With DFT-LDA, we obtain for Sn$_{3}$NiTe$_{4}$ (R3m) a mean atomic volume of 27.1 Å3/atom. Calculations on tetragonal Ru$_{2}$Ge$_{3}$ with PBE0@PBE yield a calculated energy gap of 1.43 eV. In the lab, it shows a band gap of 0.34 eV (tetragonal (high-temperature), high-temperature phase, from resistivity, resistivity vs temperature). Calculations on NdGd$_{2}$AlO$_{6}$ (Cmc2$_{1}$) with PBE+U yield a lattice constant a of 9.059 angstrom, a length of lattice vector b of 11.45 angstrom and a c-axis length of 5.514 angstrom. With PBE+U, we obtain for EuCo4Ni5In2 (P4/mbm) a net magnetic moment μ of 0.06 μB per atom.